First-principles data

With RPBE + dilute-defect thermodynamics, we obtain for Pt_Si in Pt2Si (space group I4/mmm, tetragonal) (remark: not checked against measurements) an effective formation energy at low temperature (stoichiometric crystal) of 2.58 eV.

With PBEsol + dilute-defect thermodynamics, we obtain for V_Si in Ru2Si (space group Pnma, orthorhombic) (remark: not checked against measurements) an effective formation energy at low temperature (stoichiometric crystal) of 2.93 eV.

Calculations on Ni_i in Ni2Al3 (space group P-3m1, trigonal) with r2SCAN + dilute-defect thermodynamics (remark: not checked against measurements) yield an effective formation energy at low temperature (stoichiometric crystal) of 0.61 eV.

Calculations on Al_Cu in Cu3Al (space group Pmmn, orthorhombic) (Cu(2b) site, setting with a < b) with r2SCAN + dilute-defect thermodynamics (remark: not checked against measurements) yield an effective formation energy at low temperature (stoichiometric crystal) of 0.40 eV.

Calculations on Hf_i in Al3Hf (space group I4/mmm, tetragonal) (D0_22 phase, one Al displaced off-site) with PBEsol + dilute-defect thermodynamics (remark: not checked against measurements; may not be converged with the cell's size) yield an effective formation energy at low temperature (stoichiometric crystal) of 2.20 eV.

Calculations on Rh_Si in RhSi (space group Pnma, orthorhombic) with RPBE + dilute-defect thermodynamics (remark: not checked against measurements) yield an effective formation energy at low temperature (stoichiometric crystal) of 3.06 eV.

Calculations on V_Al in Al3Zr (space group I4/mmm, tetragonal) (Al 4e site, D0_23 structure) with PBEsol + dilute-defect thermodynamics (remark: not checked against measurements) yield an effective formation energy at low temperature (stoichiometric crystal) of 1.66 eV.

Calculations on Si_i in NbSi2 (space group P6_222, hexagonal) with PBEsol + dilute-defect thermodynamics (remark: not checked against measurements) yield an effective formation energy at low temperature (stoichiometric crystal) of 3.45 eV.

Calculations on V_W in W5Si3 (space group I4/mcm, tetragonal) (the 16k W site) with PBEsol + dilute-defect thermodynamics (remark: not checked against measurements) yield an effective formation energy at low temperature (stoichiometric crystal) of 1.42 eV.

Calculations on Zr_Al in Zr3Al (space group Pm-3m, cubic) with r2SCAN + dilute-defect thermodynamics (remark: not checked against measurements) yield an effective formation energy at low temperature (stoichiometric crystal) of 0.86 eV.

With PBEsol + dilute-defect thermodynamics, we obtain for Ru_Si in RuSi (space group Pm-3m, cubic) (remark: not checked against measurements) an effective formation energy at low temperature (stoichiometric crystal) of 4.28 eV.

With r2SCAN + dilute-defect thermodynamics, we obtain for Si vacancy in Mo5Si3 (space group I4/mcm) (the 8h Si site) (remark: not checked against measurements) an effective formation energy at low temperature (stoichiometric crystal) of 2.15 eV.

Calculations on Pt_i in PtAl2 (space group Fm-3m, cubic) with r2SCAN + dilute-defect thermodynamics (remark: not checked against measurements) yield an effective formation energy at low temperature (stoichiometric crystal) of 0.55 eV.

With PBEsol + dilute-defect thermodynamics, we obtain for W_i in WSi2 (space group I4/mmm, tetragonal) (remark: not checked against measurements; a host atom left its site as it relaxed; may not be converged with the cell's size) an effective formation energy at low temperature (stoichiometric crystal) of 9.58 eV.

Calculations on off-center Al on the La site in Al2La (space group Fd-3m, cubic) with RPBE + dilute-defect thermodynamics (remark: not checked against measurements) yield an effective formation energy at low temperature (stoichiometric crystal) of 1.62 eV.

With RPBE + dilute-defect thermodynamics, we obtain for Si vacancy in VSi2 (space group P6222) (remark: not checked against measurements) an effective formation energy at low temperature (stoichiometric crystal) of 1.98 eV.